Computed values

Fe2PBr [P4mm, tetragonal], spins alternating (110) planes by LDA (remark: doubtful: it includes the strain energy of another functional's geometry) -> energy relative to the ferromagnetic start 59.39 meV per Fe atom
SnFe3Ge2 [P-6m2, hexagonal], spins alternating (0001) planes by LDA (remark: doubtful: it includes the strain energy of another functional's geometry) -> energy relative to the ferromagnetic start -16.95 meV per Fe atom
YTaFe4 [P-6m2, hexagonal], no spin by LDA (remark: doubtful: it includes the strain energy of another functional's geometry) -> energy relative to the ferromagnetic start -28.66 meV per Fe atom
GeFe2O4 [Fd-3m], no spin by PBEsol -> energy relative to the ferromagnetic start 651.5 meV per Fe atom